Relaxed structures from a DFT study of a regular O atom (as a self-trapping site) near the interface of amorphous Al2O3 on amorphous InGa3Zn2O8

They can include metastable forms and reference structures, such as a clean host or a free molecule. Learned potentials proposed many of the starting structures, and made any amorphous part.

A periodic cell (Al52Ga30In10O158Zn20, charge +2), relaxed in r2SCAN:
270
Lattice="11 0 0 0 11 0 0 0 25.3497" pbc="T T T"
O 7.87 9.376 0.223
Ga 8.336 3.881 0.255
O 0.288 9.905 0.285
In 2.511 3.894 0.421
Zn 7.541 0.318 0.664
Zn 3.609 0.671 0.694
O 5.583 7.168 0.664
Ga 9.588 9.093 0.934
Ga 5.531 5.22 0.963
Ga 3.417 7.325 1.024
O 8.936 5.461 1.11
O 5.8 3.205 1.206
O 3.672 5.455 1.175
In 10.975 6.185 1.243
O 1.507 7.722 1.211
O 9.016 2.819 1.613
O 2.995 2.292 1.677
Zn 10.96 2.872 1.708
O 3.295 10.096 1.742
O 0.379 0.988 1.775
Zn 1.442 9.706 1.913
O 8.993 10.555 2.127
O 6.276 0.353 2.163
O 0.782 4.483 2.339
O 9.86 7.78 2.328
Ga 6.041 2.092 2.614
Zn 8.289 6.388 2.741
O 6.001 5.52 2.795
O 3.938 7.806 2.791
O 7.244 7.999 3.032
Ga 10.289 0.376 3.163
Zn 8.727 3.638 3.294
Ga 5.625 7.29 3.358
In 7.296 10.013 3.442
Ga 2.818 2.013 3.456
Ga 3.857 9.874 3.464
O 0.377 9.825 3.608
O 7.281 2.446 3.937
O 4.646 2.534 3.859
Zn 4.761 4.561 3.877
O 0.951 6.724 3.903
Ga 10.697 8.07 3.962
O 2.858 0.351 4.143
Ga 1.268 4.83 4.095
O 10.007 1.866 4.279
O 8.725 5.236 4.277
Zn 2.782 7.161 4.329
O 5.435 9.761 4.391
O 1.771 2.982 4.576
O 3.139 5.245 4.732
O 8.659 10.678 4.915
O 2.979 8.923 5.052
Zn 1.603 10.339 5.139
Ga 8.302 1.514 5.212
O 5.222 7.241 5.197
Ga 5.475 2.442 5.565
O 5.883 4.259 5.603
O 10.021 7.988 5.64
O 0.515 4.702 5.845
Zn 10.702 2.899 5.867
Ga 4.653 8.877 5.994
O 6.652 1.153 6.13
In 7.795 4.964 6.164
Zn 4.758 5.85 6.361
O 8.749 2.878 6.485
In 2.427 3.85 6.556
Zn 10.736 6.331 6.599
O 4.04 2.445 6.743
In 9.107 9.566 6.683
O 0.541 10.294 6.689
O 4.551 10.466 7.01
O 7.072 9.151 7.201
O 0.944 2.454 7.439
Ga 6.335 10.818 7.423
O 9.146 5.757 7.458
O 1.328 7.055 7.472
O 6.276 6.01 7.604
O 3.652 5.109 7.743
Zn 1.487 0.58 7.777
O 4.217 8.057 7.792
Ga 0.843 8.752 7.774
O 8.806 0.251 8.059
Ga 4.436 1.913 8.452
In 8.028 2.233 8.464
O 10.1 8.871 8.478
O 6.125 1.19 8.716
Zn 2.894 6.745 8.702
Ga 3.857 9.803 8.685
In 6.18 7.827 8.784
O 3.136 0.743 8.904
Ga 5.398 4.835 8.924
O 2.021 9.539 8.897
O 7.109 4.048 9.016
Ga 0.354 2.75 9.215
Zn 8.774 5.163 9.254
O 9.627 3.242 9.504
O 5.505 9.717 9.62
O 0.234 0.878 9.69
O 4.497 3.299 9.657
O 1.629 3.961 9.783
Ga 9.578 10.923 9.756
O 4.863 6.312 9.945
O 7.802 7.246 9.942
Ga 9.51 7.909 9.928
O 10.128 6.239 10.303
Zn 1.895 0.064 10.377
O 8.208 1.006 10.544
Zn 6.298 0.25 10.578
O 2.173 6.948 10.622
Ga 3.078 3.346 10.819
O 9.778 9.479 10.984
In 0.797 5.425 11.146
O 3.005 9.829 11.309
O 2.436 1.766 11.524
In 9.135 2.578 11.65
Zn 7.811 6.306 11.743
Ga 4.401 6.386 11.744
Ga 2.207 8.324 11.9
O 5.31 1.048 12.047
O 10.99 3.536 11.951
O 3.509 4.687 12.029
O 8.223 4.466 12.13
O 6.057 6.921 12.384
Zn 3.679 0.18 12.527
O 10.294 1.096 12.824
Ga 1.075 1.568 12.812
Ga 9.849 9.106 12.836
O 8.494 7.837 12.943
O 3.488 7.486 12.981
O 0.635 8.338 12.979
O 0.64 5.65 13.262
Ga 6.179 1.881 13.397
O 1.966 0.076 13.496
Ga 6.732 8.253 13.52
O 8.028 2.129 13.611
O 5.988 3.696 13.642
Al 0.063 4.062 13.666
Zn 4.107 4.149 13.756
Al 7.829 4.092 13.822
O 6.576 10.049 13.757
O 1.294 2.868 14.068
Al 0.723 7.062 14.257
O 9.726 10.028 14.421
Ga 9.454 0.949 14.58
O 9.561 4.043 14.585
O 7.514 5.607 14.782
Al 3.754 7.507 14.816
O 4.22 5.712 15.009
O 5.527 1.371 15.105
O 5.788 7.621 15.078
O 3.384 9.314 15.076
Al 2.018 10.482 15.13
O 2.104 6.798 15.267
O 10.356 7.287 15.31
Al 6.498 10.855 15.296
O 3.311 3.433 15.496
Al 5.895 5.793 15.611
Al 8.8 6.495 15.712
Al 1.482 2.514 15.839
O 8.092 0.376 15.899
O 10.569 1.906 15.886
Al 2.579 5.136 15.877
Al 9.976 9.001 15.921
O 2.329 0.956 16.037
O 0.704 9.662 16.043
O 0.882 4.286 16.135
O 8.301 8.218 16.083
Al 4.819 2.702 16.158
Al 9.887 3.579 16.382
O 5.86 4.127 16.462
O 5.779 9.819 16.505
Al 6.624 8.221 16.718
Al 4.108 9.385 16.705
O 8.172 2.88 16.933
O 9.055 5.196 16.93
O 4.113 7.673 16.997
O 6.736 6.377 17.169
Al 7.38 4.42 17.345
Al 8.062 1.221 17.465
O 2.716 5.324 17.622
O 4.397 1.958 17.661
O 2.971 10.206 17.659
O 1.629 2.527 17.804
Al 1.207 9.63 17.773
Al 2.772 1.037 17.921
Al 2.962 6.998 18.14
O 10.271 9.112 18.125
O 10.392 3.47 18.219
Al 1.261 4.343 18.207
O 6.632 0.633 18.322
O 1.492 7.969 18.256
O 9.447 0.815 18.494
O 6.929 8.546 18.451
O 0.978 0.198 18.607
Al 0.013 1.806 18.559
O 0.211 5.748 18.592
Al 9.55 5.053 18.939
Al 7.326 6.837 18.916
Al 10.831 7.454 18.938
O 7.594 4.775 19.074
O 9.079 6.87 19.094
Al 5.231 1.582 19.212
Al 6.469 10.083 19.344
Al 9.541 10.247 19.355
O 3.478 0.959 19.672
O 4.835 9.334 19.692
O 3.564 6.816 19.775
O 1.951 4.254 20.021
O 6.058 6.439 20.098
O 6.065 2.889 20.173
O 8.032 10.062 20.236
O 0.543 1.886 20.279
Al 1.078 0.142 20.487
Al 6.244 4.679 20.515
O 5.767 0.441 20.596
Al 4.978 7.8 20.647
O 2.223 9.746 20.615
O 9.864 4.723 20.673
O 0.253 7.485 20.69
Al 3.906 10.518 20.679
Al 3.023 5.477 20.758
O 10.53 10.299 20.789
Al 1.41 3.04 21.213
O 4.445 4.612 21.383
Al 6.674 1.73 21.542
Al 0.117 5.79 21.557
Al 1.825 8.181 21.551
O 6.345 8.554 21.65
O 8.352 2.371 21.937
O 1.878 6.273 21.863
O 3.682 8.167 21.915
Al 7.687 9.619 21.925
O 7.27 4.893 22.03
Al 8.93 4.202 22.1
O 2.771 2.448 22.246
O 1.097 0.388 22.288
O 0.532 4.006 22.382
O 4.002 10.931 22.498
Al 10.703 10.197 22.618
Al 4.215 3.392 22.656
O 7.12 0.144 22.789
O 9.86 5.984 22.822
O 9.176 9.076 22.75
O 5.706 2.466 22.856
O 0.894 8.822 23.045
Al 2.568 0.827 23.051
Al 6.668 5.773 23.445
O 5.083 6.401 23.42
Al 8.73 1.684 23.546
Al 4.288 7.931 23.522
Al 5.463 10.831 23.536
Al 9.33 7.474 23.559
O 10.062 0.547 23.911
O 9.338 3.592 23.908
O 7.656 7.121 24.04
Al 0.108 3.973 24.06
O 5.477 9.153 24.139
O 4.104 3.511 24.421
O 2.173 0.56 24.712
O 2.955 8.019 24.66
Al 5.753 2.61 24.763
O 6.701 4.587 24.816
Al 1.127 8.398 24.798
O 5.184 0.876 24.925
O 7.582 1.958 24.884
O 0.962 5.186 24.989
O 10.342 7.708 25
O 0.6 2.62 25.095
Al 6.665 8.204 25.073
Al 0.471 0.763 25.255

A periodic cell (Al52Ga30In10O158Zn20), relaxed in r2SCAN:
270
Lattice="11 0 0 0 11 0 0 0 25.3497" pbc="T T T"
Ga 8.362 4.058 0.212
O 7.876 9.371 0.262
O 0.29 9.935 0.29
In 2.523 3.927 0.432
Zn 7.559 0.328 0.731
Zn 3.595 0.743 0.697
O 5.577 7.242 0.723
Ga 5.551 5.259 0.871
Ga 3.457 7.369 1.018
Ga 9.596 9.113 0.96
O 3.69 5.5 1.148
O 8.982 5.575 1.146
O 1.537 7.764 1.222
O 5.63 3.111 1.267
In 0.022 6.22 1.288
O 8.949 2.918 1.574
O 0.327 1.022 1.747
O 2.893 2.309 1.698
Zn 10.892 2.906 1.666
O 3.305 10.148 1.736
Zn 1.458 9.746 1.909
O 6.256 0.291 2.192
O 8.981 10.569 2.162
O 0.775 4.475 2.345
O 9.884 7.834 2.36
Ga 6.004 2.034 2.628
O 6.006 5.506 2.746
Zn 8.327 6.433 2.776
O 3.941 7.855 2.792
O 7.254 7.994 3.13
Ga 10.296 0.4 3.155
Zn 8.616 3.699 3.253
Ga 5.622 7.261 3.315
Ga 2.795 2.014 3.475
Ga 3.867 9.877 3.455
In 7.288 10.002 3.494
O 0.39 9.862 3.609
Zn 4.769 4.541 3.816
O 7.265 2.418 3.933
O 4.622 2.515 3.888
O 0.961 6.731 3.881
Ga 10.738 8.101 3.981
O 2.861 0.346 4.146
Ga 1.268 4.821 4.088
O 10.006 1.858 4.283
O 8.708 5.245 4.305
Zn 2.816 7.135 4.321
O 5.416 9.8 4.44
O 1.732 2.943 4.612
O 3.121 5.197 4.65
O 8.642 10.684 4.959
O 5.145 7.225 5.149
O 2.942 8.912 5.051
Zn 1.607 10.352 5.145
Ga 8.316 1.532 5.21
Ga 5.482 2.46 5.566
O 5.907 4.266 5.582
O 10.064 8.019 5.659
Zn 10.722 2.911 5.84
O 0.53 4.715 5.839
Ga 4.608 8.853 5.977
O 6.666 1.185 6.156
In 7.811 4.994 6.209
Zn 4.808 5.829 6.362
O 8.769 2.883 6.489
In 2.444 3.856 6.535
Zn 10.752 6.335 6.603
In 9.13 9.582 6.704
O 0.567 10.303 6.712
O 4.054 2.436 6.755
O 4.53 10.45 7.014
O 7.097 9.171 7.23
O 0.955 2.455 7.443
Ga 6.309 10.815 7.376
O 9.183 5.763 7.491
O 1.338 7.052 7.495
O 6.309 6.011 7.627
O 3.655 5.09 7.732
Zn 1.53 0.597 7.759
O 4.219 8.049 7.786
Ga 0.864 8.749 7.779
O 8.872 0.266 8.076
In 8.03 2.213 8.449
Ga 4.451 1.907 8.461
O 10.123 8.869 8.491
O 6.126 1.145 8.722
Zn 2.908 6.709 8.686
Ga 3.865 9.777 8.691
In 6.185 7.816 8.766
O 3.143 0.741 8.915
Ga 5.439 4.827 8.91
O 2.034 9.525 8.921
O 7.119 3.991 9.057
Ga 0.363 2.735 9.208
Zn 8.773 5.123 9.243
O 9.639 3.215 9.516
O 0.249 0.88 9.732
O 4.511 3.294 9.662
O 5.478 9.673 9.663
O 1.626 3.953 9.796
Ga 9.599 10.92 9.777
O 4.86 6.292 9.944
Ga 9.511 7.897 9.918
O 7.789 7.302 9.972
Zn 1.901 0.041 10.373
O 10.08 6.223 10.363
Zn 6.303 0.213 10.571
O 8.209 0.973 10.567
O 2.145 6.933 10.62
Ga 3.088 3.344 10.81
O 9.808 9.465 10.991
In 0.78 5.41 11.146
O 2.994 9.818 11.337
O 2.458 1.764 11.532
In 9.136 2.571 11.636
Zn 7.846 6.293 11.722
Ga 4.429 6.362 11.739
Ga 2.207 8.298 11.894
O 5.315 1.028 12.046
O 0.003 3.513 11.966
O 3.518 4.675 12.034
O 8.23 4.448 12.131
O 6.08 6.887 12.391
Zn 3.669 0.187 12.524
O 10.293 1.089 12.821
Ga 1.072 1.574 12.793
Ga 9.859 9.092 12.834
O 3.502 7.464 12.967
O 8.509 7.821 12.955
O 0.645 8.325 12.995
O 0.632 5.637 13.269
Ga 6.182 1.872 13.386
O 1.956 0.082 13.499
Ga 6.744 8.233 13.506
O 8.026 2.112 13.611
O 5.989 3.684 13.645
Al 0.072 4.045 13.68
Zn 4.104 4.129 13.756
Al 7.836 4.078 13.815
O 6.585 10.029 13.751
O 1.304 2.849 14.072
Al 0.717 7.047 14.266
O 9.733 10.021 14.414
Ga 9.46 0.942 14.57
O 9.562 4.013 14.58
O 7.517 5.599 14.764
Al 3.754 7.487 14.793
O 4.22 5.695 15.009
O 5.532 1.361 15.1
O 5.775 7.61 15.061
O 3.361 9.289 15.067
Al 2.005 10.474 15.125
O 2.107 6.78 15.261
O 10.353 7.282 15.32
Al 6.501 10.845 15.284
O 3.317 3.418 15.5
Al 5.899 5.778 15.593
Al 8.788 6.494 15.713
Al 1.484 2.497 15.844
O 8.098 0.356 15.893
O 10.572 1.889 15.889
Al 2.572 5.117 15.878
Al 9.972 8.998 15.92
O 2.33 0.94 16.043
O 0.693 9.666 16.046
O 0.876 4.27 16.111
O 8.291 8.224 16.06
Al 4.824 2.688 16.159
Al 9.9 3.575 16.381
O 5.868 4.115 16.457
O 5.757 9.813 16.478
Al 6.609 8.22 16.691
Al 4.091 9.367 16.689
O 8.178 2.858 16.92
O 9.053 5.179 16.903
O 4.121 7.661 17.014
O 6.753 6.379 17.131
Al 7.399 4.403 17.325
Al 8.079 1.204 17.454
O 2.712 5.308 17.62
O 4.394 1.936 17.657
O 2.972 10.179 17.667
O 1.635 2.526 17.804
Al 1.197 9.621 17.78
Al 2.769 1.012 17.925
Al 2.941 6.985 18.131
O 10.27 9.114 18.134
O 10.384 3.453 18.22
Al 1.255 4.342 18.238
O 1.474 7.948 18.204
O 6.637 0.614 18.291
O 6.923 8.554 18.413
O 9.439 0.796 18.514
O 0.99 0.205 18.598
Al 0.013 1.802 18.57
O 0.192 5.732 18.571
Al 7.331 6.843 18.871
Al 10.832 7.431 18.949
O 7.598 4.771 19.043
Al 9.551 5.048 18.978
O 9.066 6.863 19.083
Al 5.23 1.55 19.204
Al 6.503 10.097 19.326
Al 9.534 10.222 19.379
O 3.52 0.899 19.671
O 3.498 6.84 19.787
O 4.936 9.339 19.804
O 1.939 4.263 20.032
O 5.979 6.416 19.96
O 6.044 2.92 20.093
O 0.567 1.897 20.276
O 8.024 9.96 20.257
Al 6.217 4.688 20.438
Al 1.083 0.151 20.488
O 5.869 0.486 20.601
Al 4.937 7.754 20.608
O 2.196 9.726 20.573
O 9.862 4.706 20.705
O 0.279 7.496 20.668
Al 3.866 10.451 20.717
Al 2.997 5.484 20.791
O 10.523 10.347 20.797
Al 1.402 3.059 21.241
O 4.452 4.628 21.346
Al 6.647 1.859 21.471
Al 0.142 5.825 21.547
Al 1.815 8.151 21.533
O 6.587 8.107 21.74
O 7.264 5.052 21.902
O 1.91 6.279 21.928
O 3.72 8.258 21.888
Al 7.723 9.476 21.938
O 8.299 2.384 21.999
O 2.797 2.483 22.236
Al 8.892 4.3 22.18
O 1.147 0.393 22.275
O 0.556 4.039 22.406
O 4.028 10.957 22.489
Al 10.741 10.199 22.613
Al 4.239 3.452 22.674
Al 6.678 6.528 22.735
O 9.236 9.062 22.747
O 7.189 0.021 22.835
O 5.702 2.471 22.835
O 9.866 6.079 22.764
O 0.922 8.833 23.047
Al 2.599 0.873 23.055
O 5.103 6.464 23.384
Al 8.514 1.338 23.458
Al 4.266 7.959 23.514
Al 9.388 7.5 23.607
Al 5.473 10.873 23.566
O 10.047 0.493 23.853
O 9.32 3.834 23.936
O 7.693 7.182 24.037
Al 0.088 4.008 24.072
O 5.495 9.174 24.105
O 4.091 3.539 24.423
O 2.159 0.595 24.704
O 2.961 8.068 24.662
Al 5.799 2.68 24.812
Al 1.144 8.43 24.809
O 5.146 0.928 24.911
O 7.581 1.84 24.86
O 6.668 4.468 24.921
O 0.968 5.199 25.018
O 10.384 7.732 25.034
O 0.544 2.627 25.073
Al 6.661 8.212 25.09
Al 0.448 0.791 25.231

A periodic cell (Al52Ga30In10O158Zn20, charge +1, net moment 1 μB), relaxed in HSE06:
270
Lattice="11 0 0 0 11 0 0 0 25.3497" pbc="T T T"
O 7.869 9.376 0.199
Ga 8.348 3.958 0.283
O 0.287 9.92 0.266
In 2.534 3.911 0.41
O 5.582 7.228 0.64
Zn 7.535 0.316 0.652
Zn 3.596 0.695 0.693
Ga 5.535 5.265 0.936
Ga 9.588 9.1 0.925
Ga 3.45 7.361 0.997
O 3.685 5.488 1.107
O 8.971 5.513 1.121
O 5.8 3.203 1.189
O 1.527 7.741 1.179
In 0.004 6.21 1.254
O 9.006 2.871 1.612
O 0.358 1.008 1.748
O 2.985 2.317 1.675
Zn 10.953 2.896 1.682
O 3.293 10.114 1.733
Zn 1.441 9.719 1.896
O 8.989 10.556 2.118
O 6.294 0.366 2.165
O 0.78 4.498 2.329
O 9.881 7.811 2.32
Ga 6.052 2.106 2.606
O 5.993 5.548 2.76
Zn 8.31 6.416 2.764
O 3.95 7.826 2.758
Ga 10.283 0.396 3.138
O 7.255 8.018 3.056
Zn 8.718 3.644 3.323
Ga 5.629 7.316 3.347
In 7.294 10.025 3.446
Ga 2.839 2.033 3.46
Ga 3.859 9.885 3.45
O 0.375 9.856 3.591
O 4.663 2.555 3.849
O 7.282 2.441 3.936
Zn 4.791 4.594 3.893
O 0.949 6.745 3.868
Ga 10.712 8.097 3.959
O 2.874 0.364 4.121
Ga 1.28 4.835 4.075
O 9.998 1.865 4.272
O 8.691 5.246 4.296
Zn 2.801 7.152 4.29
O 5.433 9.753 4.372
O 1.771 2.973 4.571
O 3.117 5.233 4.652
O 8.637 10.682 4.927
O 2.969 8.927 5.008
Zn 1.612 10.348 5.117
Ga 8.301 1.517 5.216
O 5.168 7.226 5.159
Ga 5.482 2.462 5.557
O 5.906 4.269 5.603
O 10.027 8.028 5.627
O 0.528 4.714 5.809
Zn 10.688 2.934 5.877
Ga 4.623 8.854 5.963
O 6.641 1.16 6.116
In 7.798 4.996 6.202
Zn 4.797 5.861 6.41
O 8.745 2.865 6.49
In 2.434 3.865 6.52
Zn 10.747 6.346 6.588
O 4.047 2.45 6.73
In 9.104 9.574 6.691
O 0.594 10.306 6.698
O 4.538 10.445 6.979
O 7.087 9.175 7.221
O 0.95 2.488 7.445
Ga 6.306 10.819 7.383
O 9.183 5.73 7.46
O 1.317 7.08 7.484
O 6.305 6.006 7.649
O 3.615 5.094 7.726
Zn 1.493 0.619 7.769
O 4.222 8.048 7.765
Ga 0.856 8.772 7.79
O 8.849 0.265 8.067
Ga 4.436 1.922 8.439
In 8.031 2.218 8.471
O 10.106 8.874 8.471
O 6.117 1.168 8.697
Zn 2.877 6.711 8.685
Ga 3.86 9.783 8.651
In 6.171 7.82 8.771
O 3.143 0.739 8.88
Ga 5.448 4.831 8.943
O 2.045 9.514 8.93
O 7.12 3.99 9.069
Ga 0.362 2.746 9.221
Zn 8.777 5.129 9.228
O 9.637 3.214 9.517
O 4.484 3.3 9.644
O 5.474 9.699 9.618
O 0.255 0.875 9.691
O 1.61 3.957 9.831
Ga 9.594 10.935 9.767
Ga 9.492 7.91 9.905
O 4.858 6.298 9.954
O 7.778 7.301 9.962
O 10.076 6.242 10.343
Zn 1.927 0.053 10.366
Zn 6.284 0.241 10.563
O 8.214 0.998 10.554
O 2.139 6.918 10.641
Ga 3.081 3.35 10.821
O 9.786 9.474 10.976
In 0.748 5.42 11.154
O 2.972 9.815 11.364
O 2.441 1.767 11.537
In 9.124 2.586 11.649
Zn 7.82 6.306 11.736
Ga 4.415 6.366 11.749
Ga 2.2 8.289 11.908
O 10.97 3.535 11.971
O 3.551 4.664 12.039
O 5.321 1.021 12.072
O 8.213 4.453 12.153
O 6.058 6.905 12.404
Zn 3.674 0.165 12.547
O 10.296 1.112 12.83
Ga 1.078 1.567 12.822
Ga 9.846 9.084 12.818
O 3.485 7.457 12.988
O 8.485 7.838 12.953
O 0.625 8.314 12.991
O 0.624 5.631 13.271
Ga 6.187 1.858 13.416
O 1.962 0.091 13.533
Ga 6.726 8.238 13.527
O 8.03 2.108 13.62
O 5.997 3.667 13.684
Al 0.047 4.046 13.682
Zn 4.125 4.139 13.768
Al 7.825 4.08 13.835
O 6.561 10.028 13.79
O 1.281 2.86 14.084
Al 0.71 7.038 14.262
O 9.718 10.025 14.393
Ga 9.445 0.949 14.568
O 9.549 4.03 14.605
O 7.508 5.594 14.803
Al 3.737 7.482 14.821
O 4.215 5.697 15.027
O 5.528 1.358 15.125
O 5.78 7.608 15.089
O 3.351 9.288 15.085
Al 1.999 10.474 15.154
O 2.091 6.764 15.268
O 10.336 7.274 15.305
Al 6.489 10.841 15.319
O 3.312 3.416 15.499
Al 5.888 5.784 15.623
Al 8.783 6.486 15.735
O 8.091 0.361 15.905
O 10.55 1.892 15.895
Al 1.461 2.498 15.853
Al 2.568 5.103 15.877
Al 9.962 8.992 15.868
O 2.312 0.947 16.059
O 0.87 4.265 16.138
O 8.298 8.218 16.088
O 0.67 9.659 16.056
Al 4.816 2.693 16.173
Al 9.879 3.565 16.394
O 5.852 4.122 16.484
O 5.75 9.805 16.515
Al 6.613 8.216 16.714
Al 4.08 9.361 16.706
O 9.04 5.18 16.943
O 8.164 2.869 16.955
O 4.091 7.651 16.998
O 6.733 6.38 17.17
Al 7.373 4.408 17.358
Al 8.072 1.207 17.466
O 2.702 5.293 17.616
O 4.396 1.948 17.676
O 2.949 10.187 17.66
O 1.617 2.517 17.813
Al 1.176 9.618 17.79
Al 2.764 1.021 17.927
Al 2.92 6.966 18.112
O 10.383 3.46 18.225
Al 1.235 4.337 18.211
O 1.484 7.957 18.247
O 10.289 9.112 18.188
O 6.638 0.621 18.314
O 6.913 8.544 18.441
O 9.438 0.801 18.517
O 0.973 0.194 18.619
Al 0.009 1.799 18.569
O 0.205 5.749 18.568
Al 9.558 5.075 18.926
Al 7.332 6.839 18.905
Al 10.829 7.445 18.964
O 7.555 4.801 19.08
O 9.07 6.869 19.075
Al 5.238 1.576 19.225
Al 6.468 10.089 19.327
Al 9.543 10.236 19.383
O 3.492 0.932 19.671
O 3.544 6.768 19.741
O 4.872 9.32 19.749
O 1.931 4.243 20.024
O 6.087 6.497 20.145
O 6.086 2.887 20.177
O 8.018 9.98 20.246
O 0.543 1.881 20.281
Al 1.067 0.14 20.494
Al 6.247 4.687 20.527
O 5.802 0.446 20.588
Al 4.865 7.745 20.576
O 2.2 9.733 20.61
O 9.868 4.745 20.656
O 0.247 7.5 20.697
Al 3.877 10.49 20.678
Al 2.997 5.453 20.77
O 10.498 10.351 20.83
Al 1.392 3.042 21.217
O 4.452 4.6 21.347
Al 6.697 1.745 21.547
Al 0.132 5.823 21.521
Al 1.793 8.152 21.542
O 6.439 8.467 21.769
O 1.891 6.243 21.894
O 3.689 8.164 21.884
O 8.373 2.393 21.964
O 7.285 4.895 22.031
Al 7.766 9.686 21.964
Al 8.968 4.246 22.1
O 2.77 2.475 22.244
O 1.115 0.4 22.287
O 0.484 3.981 22.376
O 3.996 10.948 22.476
Al 4.229 3.404 22.647
Al 10.732 10.221 22.64
O 7.097 0.14 22.763
O 9.875 5.983 22.811
O 9.207 9.095 22.787
O 5.71 2.461 22.855
Al 2.576 0.856 23.043
O 0.905 8.832 23.046
Al 6.668 5.772 23.44
O 5.085 6.357 23.394
Al 4.277 7.86 23.488
Al 5.454 10.849 23.502
Al 8.794 1.787 23.586
Al 9.356 7.469 23.561
O 10.08 0.588 23.911
O 9.344 3.627 23.94
O 7.679 7.111 24.024
O 5.54 9.113 23.957
Al 0.122 4.002 24.062
O 4.114 3.491 24.412
O 2.98 8.057 24.641
O 2.176 0.585 24.699
Al 5.762 2.591 24.765
O 6.723 4.619 24.837
Al 1.139 8.414 24.792
O 5.187 0.848 24.915
O 7.584 1.95 24.872
O 0.98 5.194 24.998
O 10.36 7.718 24.995
Al 6.677 8.203 25.026
O 0.608 2.641 25.084
Al 0.479 0.786 25.247
